First-principles data

SrBi2S4 (space group Cmcm)
functional: r²SCAN shifted to the HSE06 gap+SOC
long-wavelength index of refraction: 3.43
ε_inf: 11.8
refractive index at 589 nm: 4.10
Δn (long-wavelength limit): 0.303
birefringence (λ = 589 nm): 0.390
absorption threshold for vertical transitions at α = 1 μm⁻¹: 1.00 eV

La2RuIr3Si4 (space group P-4m2)
functional: r²SCAN
ε2^inter(0.5 eV): 24
ε2^inter(0.75 eV): 23
ε2^inter(1 eV): 22
ε2^inter(1.25 eV): 16
ε2^inter(1.5 eV): 14
ε2^inter(2 eV): 13

MgHfZr2 (space group R3m)
functional: r²SCAN
real permittivity ε′ at 633 nm: -7.1
imaginary part of the dielectric function at 633 nm: 21

Hf2CoCuGe2 (space group P3m1)
functional: r²SCAN
hafnium 5d density of states at the Fermi energy per eV per hafnium atom: 0.14
cobalt 3d density of states at the Fermi energy per eV per cobalt atom: 0.27
copper 3d density of states at the Fermi energy per eV per copper atom: 0.019
germanium 4s density of states at the Fermi energy per eV per germanium atom: 0.003
germanium 4p density of states at the Fermi energy per eV per germanium atom: 0.035

BaZnGe3 (space group I4mm)
functional: r²SCAN
remark: metallic, and in good metals electrons carry most of the heat
electronic contribution to the thermal conductivity at 300 K (Wiedemann–Franz law): 37 W/(m K)
B/G: 2.05
speed of sound (longitudinal): 3.93 km s⁻¹
vt: 2.13 km s⁻¹
average sound speed v_avg: 2.38 km s⁻¹
Debye temperature: 251 K
minimum phonon thermal conductivity: 0.57 W/(m K)

NpTe (space group Pm-3m)
functional: r²SCAN+rVV10
ρ: 10.8 g cm⁻³

Mg3Rh3Ga2B (space group P-62m)
functional: r²SCAN
mean Bader atomic volume of magnesium: 5.2 Å3
mean Bader atomic volume of rhodium: 20.6 Å3
mean Bader atomic volume of gallium: 20.2 Å3
mean Bader atomic volume of boron: 8.7 Å3

Sr2(SeO4)F2 (space group C2/c)
functional: r²SCAN shifted to the HSE06 gap
c-axis refractive index at 589 nm: 1.65
refractive index along the b axis at 589 nm: 1.66
RI (589 nm, ⊥ bc plane): 1.68

LaCo4Cu (space group P-6m2)
functional: r²SCAN
resistivity × MFP, worst axis: 16.3 ×10⁻¹⁶ Ω m²
spin polarisation of the current: 44 %

Cs2PuI2Cl4 (space group I4/mmm)
functional: r²SCAN+rVV10 shifted to the HSE06 gap
theoretical E_onset − Eg: 0.76 eV
absorption threshold for vertical transitions at α = 10 μm⁻¹: 3.17 eV
absorption coefficient at 589 nm from direct transitions: 0.00 per μm
ideal solar cell efficiency for a 0.5 μm thick absorber with direct absorption only: 6.3 %

B11 TiAg
functional: r²SCAN
ε2^inter(0.5 eV): 40
ε2^inter(0.75 eV): 28
ε2^inter(1 eV): 26
ε2^inter(1.25 eV): 28
ε2^inter(1.5 eV): 31
ε2^inter(2 eV): 28

La4ScGa5 (space group P4/mmm)
functional: r²SCAN
modulus of elasticity in shear: 31.0 GPa
E-modulus: 79.3 GPa
Poisson coefficient: 0.28
ρ: 6.29 g cm⁻³
bulk modulus (K): 60.3 GPa
universal anisotropy factor AU: 1.1